| crystal | space group | case | method | remark | result |
|---|---|---|---|---|---|
| NbAlCr<sub>2</sub>Se<sub>6</sub> | #146 | (0001)-plane biaxial strain: +1.5% | PET-OMat-S (machine-learned potential) | - | strain energy E<sub>s</sub> 3.032 meV atom⁻¹; half-trace of the in-plane stress tensor (compression negative) 1.465 GPa |
| Ge<sub>3</sub>Si | #156 | uniaxial strain ε = -0.5% along [0001] | LDA | - | strain energy E<sub>s</sub> 0.308 meV atom⁻¹; stress along the uniaxial loading direction (positive for tension) -0.936 GPa |
| TaScH<sub>2</sub> | #47 | (001)-plane biaxial strain: +1.5% | PET-OMat-S (machine-learned potential) | - | strain energy E<sub>s</sub> 2.516 meV atom⁻¹; half-trace of the in-plane stress tensor (compression negative) 2.313 GPa |
| Ta<sub>5</sub>Ge<sub>3</sub> | #140 | (001)-plane biaxial strain: +1% | PET-OMAD-S (machine-learned potential) | - | strain energy E<sub>s</sub> 3.362 meV atom⁻¹; half-trace of the in-plane stress tensor (compression negative) 3.261 GPa |
| VNb<sub>3</sub>Ta<sub>2</sub>N<sub>6</sub> | #156 | +3% strain along the [1-100] axis, no transverse cell relaxation | PBEsol | - | strain energy E<sub>s</sub> 16.73 meV atom⁻¹; stress along the uniaxial loading direction (positive for tension) 17.33 GPa |
| B2 AlFe | - | (001)-plane biaxial strain: +2% | CHGNet 0.3.0 (machine-learned potential) | - | strain energy E<sub>s</sub> 3.977 meV atom⁻¹; half-trace of the in-plane stress tensor (compression negative) 2.611 GPa |
| AlGa<sub>3</sub>P<sub>2</sub>As<sub>2</sub> | #8 | uniaxial strain ε = +0.75% along [001] | GFN1-xTB (tight binding) | - | strain energy E<sub>s</sub> 0.327 meV atom⁻¹; stress along the uniaxial loading direction (positive for tension) 0.630 GPa |
| AlGa<sub>2</sub>BP<sub>4</sub> | #6 | (001)-plane biaxial strain: -3% | PET-MAD-S 1.6 (machine-learned potential) | - | strain energy E<sub>s</sub> 22.69 meV atom⁻¹; half-trace of the in-plane stress tensor (compression negative) -6.998 GPa |
| CuAg | #123 | uniaxial strain ε = +3% along [001] | LDA | doubtful: the k-mesh, or the interpolation on it, may be too coarse | strain energy E<sub>s</sub> 3.151 meV atom⁻¹; stress along the uniaxial loading direction (positive for tension) 2.663 GPa |
| Pb6Sn2Se3Te5 | Amm2 | -1% biaxial strain in the (001) plane | GFN1-xTB (tight binding) | - | strain energy E<sub>s</sub> 4.633 meV atom⁻¹; half-trace of the in-plane stress tensor (compression negative) -2.686 GPa |
| Co<sub>7</sub>Fe | #123 | [110]–[001] shear strain: +2.25% | SevenNet-l3i5 (machine-learned potential) | - | strain energy E<sub>s</sub> 2.894 meV atom⁻¹; σ<sub>shear</sub> 3.761 GPa |
| SnZn<sub>2</sub>SiO<sub>6</sub> | #146 | (11-20)-plane biaxial strain: +1% | r²SCAN | - | strain energy E<sub>s</sub> 2.139 meV atom⁻¹; half-trace of the in-plane stress tensor (compression negative) 3.717 GPa |